DFT results

C11b WSi₂(110) slab by RPBE => energy of nitrogen adsorption with the revised Perdew–Burke–Ernzerhof (RPBE) functional -0.59 eV, energy of oxygen adsorption with the revised Perdew–Burke–Ernzerhof (RPBE) functional -0.65 eV, RPBE adsorption energy difference E_ads(N) − E_ads(O) 0.06 eV
ZrYTe(110) slab (I4/mmm, no. 139) by r2SCAN+rVV10 => surface formation energy 1.34 J/m2
bazirite (ZrBaSi₃O₉) by r2SCAN => formation energy per atom -3.29 eV atom⁻¹
Ba₃SiO₅ (I4/mcm, no. 140), point defect Oᵢ by r2SCAN => binding energy for single-O insertion 0.20 eV, partial atomic volume of a single added O atom 12.9 Å^3, net cell magnetic moment change ΔM for one added O atom 0.00 μB
LuCBr (C2/m) by r2SCAN+rVV10 => formation energy per atom -1.23 eV atom⁻¹
CuBi₂KS₄ (P2₁/m, no. 11) by r2SCAN => net spin moment 0.00 μB per atom
Cu2O, doped with 10^18.5 cm⁻³ Na, grown at 1100 °C with anion share 1 by r2SCAN => acceptor binding energy 0.145 eV
Os(0001) with a lattice strain of +1% (400 °C, 10000 Pa) by PBE (remark: counted from water less hydrogen) => energy of O(ads) -0.13 eV